Simulation summary

formula	space group	method	E_f [eV atom⁻¹]
Li3Sc5Co4	P4/mmm	r2SCAN meta-GGA	-0.20
BaCu2O(AsO4)	P212121	r2SCAN meta-GGA	-1.57
TlAgZn7Be7S16	Cm	r2SCANh	-0.95
SrLa2NiS2	Cmcm	r2SCAN meta-GGA	-1.66